First-principles data

Ba2ZnS3 (C2/m) | r²SCAN | density ρ: 4.37 g/cc | decomposition energy (negative if stable): 82 meV per atom | atomization energy per atom: 4.28 eV atom⁻¹ [observed: Ba2ZnS3 (orthorhombic, Pnma): density = 4.52 g/cm³ (calculated from lattice parameters)]
K2TcBr6 (Fm-3m) | r2SCAN+rVV10 | calculated Eg^dir: 1.71 eV